DFT results

formula, case, functional, remark, N 1s binding energy shift relative to N bonded to 2 C and Zr in gas-phase TEMAZ [eV]
"dried amorphous SiO2, with strained, exposed Si and 1.4 free OH per nm²", "N atom (in C9H24N3Zr; bonded to 2 C and Zr; N-C 1.45 to 1.47 Å, N-Zr 2.12 Å) of reacted Zr(NEtMe)4 (split into C9H24N3Zr (on O and Si) and C3H8N (on Si)), coverage 0.69 per nm²", HSE06 ΔSCF on r²SCAN+rVV10 geometries, "not checked against measurements; one small patch, and a learned potential made the glass; the surface is metastable, as it has a lower form; other products may be lower", -0.31